First-principles data

Within HSE06 ΔSCF on r²SCAN+rVV10 geometries, a C atom (in C6H18N3Sn; bonded to 3 H and N; one of 6 alike) of reacted Sn(NMe2)4 (split into C6H18N3Sn (on Ge) and C2H6N (on Ge)) on bare Ge(100) in the p(2×2) buckled-dimer reconstruction (surface concentration Γ = 0.78 nm⁻²) (remark: its lab check passed, but had no case like this; other products may be lower) is found to have a core-level C 1s binding energy (from the vacuum level of the adsorbate-free surface, calibrated to one measured line) of 290.38 eV.

A C atom (in C3H7O; bonded to H, O and 2 C) of reacted AlMe2(OiPr) (split into Al (on N), 2 × CH3 (on Si) and C3H7O (on Si)) on β-Si₃N₄ (0001) surface without adsorbates (surface concentration Γ = 0.67 nm⁻²) was studied in r²SCAN ΔSCF on r²SCAN+rVV10 geometries (remark: its lab check passed, but had no case like this; the surface is metastable, as it has a lower form; other products may be lower), where its core-level C 1s binding energy (from the vacuum level of the adsorbate-free surface, calibrated to one measured line) equals 292.22 eV.

Within PBEsol ΔSCF on r²SCAN+rVV10 geometries, a C atom (in C4H12N2Ti; bonded to 3 H and N; C-N 1.45 Å) of the adsorbed product of the step Ti(NMe2)3* → Ti(NMe2)2* + NMe2* (earlier: Ti(NMe2)4 dissociates at its bond to NMe2) on bare Cu(111) surface (surface concentration Γ = 1.14 nm⁻²) (remark: its lab check passed, but had no case like this; the product may have lower forms) is found to have a core-level C 1s binding energy (from the Fermi level, calibrated to one measured line) of 285.89 eV.

A C atom (bonded to 2 H, C and Ga, and to Al of the surface) of intact adsorbed GaEt3 on bare AlN(10-10) (coverage 1.08 per nm²) was studied in PBEsol ΔSCF on r²SCAN+rVV10 geometries (remark: its lab check passed, but had no case like this; at best metastable, as a reacted form is lower), where its core-level C 1s binding energy (from the vacuum level of the adsorbate-free surface, calibrated to one measured line) equals 289.15 eV.

A C atom (bonded to 3 H and C; C-C 1.54 Å) of intact adsorbed ZnEt2 on fluorinated m-HfO₂(001) with 7.6 bridging F/nm² (surface concentration Γ = 0.95 nm⁻²) was studied in PBEsol ΔSCF on r²SCAN+rVV10 geometries (remark: its lab check passed, but had no case like this; one of several forms of this termination; the surface is metastable, as it has a lower form), where its core-level C 1s binding energy (from the vacuum level of the adsorbate-free surface, calibrated to one measured line) equals 289.89 eV.

Within RPBE ΔSCF on r²SCAN+rVV10 geometries, a C atom (bonded to 2 H and O, and to Si of the surface) of intact adsorbed HCHO on bare C54-TiSi2(001) (coverage 0.64 per nm²) (remark: its lab check passed, but had no case like this; the thin slab distorts; the surface is metastable, as it has a lower form) is found to have a core-level C 1s binding energy (from the Fermi level, calibrated to one measured line) of 285.57 eV.

Within RPBE ΔSCF on r²SCAN+rVV10 geometries, a C atom (bonded to 3 H and N) of intact adsorbed MeNH2 on bare Ir(111) surface (surface concentration Γ = 0.98 nm⁻²) (remark: its lab check passed, but had no case like this) is found to have a core-level C 1s binding energy (from the Fermi level, calibrated to one measured line) of 285.59 eV.

A C atom (in a molecule with no bond to the surface; bonded to 3 H and C; one of 2 alike) of intact adsorbed HNEt2 on SiO₂ (amorphous, 4.1 surface OH per nm²) (surface concentration Γ = 0.69 nm⁻²) was studied in HSE06 ΔSCF on r²SCAN+rVV10 geometries (remark: its lab check passed, but had no case like this; one small patch, and a learned potential made the glass; the surface is metastable, as it has a lower form; at best metastable, as a reacted form is lower), where its core-level C 1s binding energy (from the vacuum level of the adsorbate-free surface, calibrated to one measured line) equals 290.09 eV.

A C atom (bonded to H and 2 C, and to Ga of the surface) of intact adsorbed hexafluoroacetylacetone (enol) on clean (10-10) surface of GaN (surface concentration Γ = 1.01 nm⁻²) was studied in HSE06 ΔSCF on r²SCAN+rVV10 geometries (remark: its lab check passed, but had no case like this; at best metastable, as a reacted form is lower), where its core-level C 1s binding energy (from the vacuum level of the adsorbate-free surface, calibrated to one measured line) equals 289.67 eV.

A C atom (bonded to 3 H and N; one of 4 alike) of intact adsorbed Hf(NEtMe)4 on Mo(110)-(2×1) with 0.5 ML of O in threefold hollow sites (surface concentration Γ = 0.55 nm⁻²) was studied in PBEsol ΔSCF on r²SCAN+rVV10 geometries (remark: its lab check passed, but had no case like this; at best metastable, as a reacted form is lower), where its core-level C 1s binding energy (from the Fermi level, calibrated to one measured line) equals 284.92 eV.

A C atom (bonded to 2 H, N and C; one of 4 alike) of intact adsorbed SiH2(NEt2)2 on Ru(0001), with a full layer of H in fcc hollows (coverage 0.63 per nm²) was studied in r²SCAN ΔSCF on r²SCAN+rVV10 geometries (remark: its lab check passed, but had no case like this; at best metastable, as a reacted form is lower), where its core-level C 1s binding energy (from the Fermi level, calibrated to one measured line) equals 285.46 eV.

Within RPBE ΔSCF on r²SCAN+rVV10 geometries, a C atom (bonded to 2 H, N and C; one of 2 alike) of intact adsorbed SiMe3(NEt2) on bare W(110) surface (surface concentration Γ = 0.88 nm⁻²) (remark: its lab check passed, but had no case like this) is found to have a core-level C 1s binding energy (from the Fermi level, calibrated to one measured line) of 285.85 eV.